First-principles data

crystal & case & theory & remark & result \\
\hline
hydroxylated m-HfO2(-111) surface with 2.3 nm⁻² terminal and 2.3 nm⁻² bridging OH & reaction O-H* + SiH2(NHtBu)2 → O-SiH2(NHtBu)* + tBuNH2 (first ligand exchange), in-plane supercell area of 1.31 nm² & HSE06-D3(BJ)//r²SCAN+rVV10 & r2SCAN+rVV10 missed its lab check on barriers; the saddle may be that of another motion & transition-state energy relative to the separated reactants -1.22 eV; barrier for the reverse step from an intermediate 0.25 eV \\
B- and P-doped silica glass with B:P:Si = 3:2:14 (simulated as Si28B6P4O75) & reaction B-O + CH3OH → B-OCH3 + H-O of one molecule with one B-O bond, for cleavage of an individual 1.38 Å B–O bond chosen for a low-lying transition state, target B bearing 3 O, departing O shared by 1 B and 1 Si, bridging angle 127° & PBE0-D3(BJ) on r²SCAN+rVV10 geometries & barely checked against measurements; the glass is a bond-switching model; probably about 0.2 eV too low, to judge by coupled cluster on molecules & transition-state energy relative to the gas-phase molecule and pristine glass 0.40 eV; E_TS − E(lowest state of the molecule beside the bond) 0.99 eV \\
SiOₓ (amorphous, x = 1.5, cell formula Si44O66) & reaction Si-Si + H2 → Si-H + H-Si of one molecule with one Si-Si bond, at one 2.41 Å bond picked as typical, with the attacked Si bonded to 4 Si, and the leaving Si to 2 O and 2 Si at angles of 102°, 110° and 118° to the bond & rev-vdW-DF2 on r²SCAN+rVV10 geometries & barely checked against measurements; the glass is a bond-switching model; other bonds change too; probably about 0.2 eV too low, to judge by coupled cluster on molecules & transition-state energy relative to the gas-phase molecule and pristine glass 2.25 eV; E_TS − E(lowest state of the molecule beside the bond) 2.41 eV \\
silicon-rich hydrogenated amorphous silicon nitride (SiN:H) with 13% H (modelled as Si52N56H16) & reaction Si-N + HCl → Si-Cl + H-N of one molecule with one Si-N bond, at one 1.78 Å bond picked for a low transition state, with the attacked Si bonded to 3 N and 1 Si, and the leaving N to 3 Si at angles of 103° and 113° to the bond & r²SCAN on r²SCAN+rVV10 geometries & barely checked against measurements; the glass is a bond-switching model; probably about 0.2 eV too low, to judge by coupled cluster on molecules; the attacked bond doesn't fully break & transition-state energy relative to the gas-phase molecule and pristine glass 0.05 eV; E_TS − E(lowest state of the molecule beside the bond) 0.14 eV \\
non-crystalline SiO2 of normal mass density from a bond-switching simulation & reaction Si-O + H2 → Si-H + H-O of one molecule with one Si-O bond, for one 1.62 Å Si–O bond chosen for its low-energy transition state, attacked Si coordinated by 4 O, leaving O by 2 Si, Si–O–Si angle 122° & rev-vdW-DF2 on r²SCAN+rVV10 geometries & barely checked against measurements; the glass is a bond-switching model; probably about 0.2 eV too low, to judge by coupled cluster on molecules; the attacked bond doesn't fully break & transition-state energy relative to the gas-phase molecule and pristine glass 1.83 eV; E_TS − E(lowest state of the molecule beside the bond) 1.93 eV \\
vitreous Hf2Si2O5N2 & reaction Hf-O + H2 → Hf-H + H-O of one molecule with one Hf-O bond, local environment of one bond selected as typical: 2.33 Å long, 5 O and 2 N on the attacked Hf, 1 Si and 2 Hf on the outgoing O, whose other bonds lie at 87° and 108° to it & r²SCAN on r²SCAN+rVV10 geometries & barely checked against measurements; a learned potential made the glass; probably about 0.2 eV too low, to judge by coupled cluster on molecules; the search is unsure in glasses with a metal; the attacked bond doesn't fully break & transition-state energy relative to the gas-phase molecule and pristine glass 1.82 eV \\
β-Si3N4(10-10) surface with 4.5 NH2 groups and 4.5 NH groups per nm² & etch step (*N)3Si(NH2) + HCl(g) → (*N)2SiCl(NH2) + *NH (HCl breaking the Si-N back bond), simulation cell of 1.32 nm² & HSE06-D3(BJ)//r²SCAN+rVV10 with a ωB97M-V cluster correction & r2SCAN+rVV10 missed its lab check on barriers; a higher saddle may lie on the way; the saddle covers only a later part of the step & transition-state energy relative to the separated reactants 0.83 eV \\
OSG (SiCOH) with a Si-CH2-Si to Si-O-Si ratio of 1:3 (Si32C16O48H32 cell) & reaction Si-O + CH3OH → Si-OCH3 + H-O of one molecule with one Si-O bond, one bond chosen as representative, 1.62 Å long, coordination 3 O + 1 C at the attacked Si and 2 Si at the leaving O, angle at that O 133° & r²SCAN+rVV10 & barely checked against measurements; the glass is a bond-switching model; probably about 0.2 eV too low, to judge by coupled cluster on molecules; the highest of 2 saddles & transition-state energy relative to the gas-phase molecule and pristine glass 1.87 eV; E_TS − E(lowest state of the molecule beside the bond) 2.57 eV \\
amorphous MgSiO3 & reaction Si-O + HBr → Si-Br + H-O of one molecule with one Si-O bond, lowest found in a search over such bonds & rev-vdW-DF2 on r²SCAN+rVV10 geometries & barely checked against measurements; a learned potential made the glass; probably about 0.2 eV too low, to judge by coupled cluster on molecules; the search is unsure in glasses with a metal; the molecule may have easier ways to react; a higher saddle may lie on the way & transition-state energy relative to the gas-phase molecule and pristine glass 1.21 eV \\
vitreous GeO2 & reaction Ge-O + HBr → Ge-Br + H-O of one molecule with one Ge-O bond, scission of one 1.74 Å bond chosen for its low-energy product, with 4 O around the attacked germanium and 2 Ge subtending 136° at the leaving oxygen & r²SCAN+rVV10 & barely checked against measurements; a learned potential made the glass; probably about 0.2 eV too low, to judge by coupled cluster on molecules; the attacked bond doesn't fully break & transition-state energy relative to the gas-phase molecule and pristine glass 0.11 eV; E_TS − E(lowest state of the molecule beside the bond) 0.55 eV \\
amorphous sp²-bonded BN & reaction B-N + HBr → B-Br + H-N of one molecule with one B-N bond, at one 1.48 Å bond picked as typical, with the attacked B bonded to 3 N, and the leaving N to 3 B at angles of 105° and 108° to the bond & r²SCAN on r²SCAN+rVV10 geometries & barely checked against measurements; the glass is a bond-switching model; probably about 0.2 eV too low, to judge by coupled cluster on molecules; the highest of 3 saddles & transition-state energy relative to the gas-phase molecule and pristine glass 2.76 eV; E_TS − E(lowest state of the molecule beside the bond) 2.34 eV \\
vitreous La2Si2O7 & reaction La-O + CH3OH → La-OCH3 + H-O of one molecule with one La-O bond, a single bond of length 2.36 Å selected for low TS energy, target La bound to 6 O, departing O bound to 1 Si plus 2 La at 101° and 165° from the bond & PBE0-D3(BJ) on r²SCAN+rVV10 geometries & barely checked against measurements; a learned potential made the glass; other bonds change too; probably about 0.2 eV too low, to judge by coupled cluster on molecules; the search is unsure in glasses with a metal & transition-state energy relative to the gas-phase molecule and pristine glass -0.55 eV; E_TS − E(lowest state of the molecule beside the bond) 0.46 eV \\